First-principles data

Formula & Symmetry & Theory & Result \\
\hline
NH$_{4}$SnSO$_{4}$F & P2$_{1}$/c & r²SCAN+rVV10 & density of states effective mass of holes 10 m_0; valence band effective density of states N$_{v}$ at 300 K 8e+20 per cm³; energy separation between the two highest valence bands 0.00 eV \\
C$_{10}$H$_{12}$IN$_{5}$O$_{3}$ & P2$_{1}$ & r²SCAN+rVV10 & principal EFG component V$_{zz}$ at the I site 117 ×10²¹ V/m²; EFG asymmetry (I) 0.04; unsigned quadrupole coupling constant (QCC) of I 1944 MHz; highest ν$_{NQR}$(I) 583 MHz \\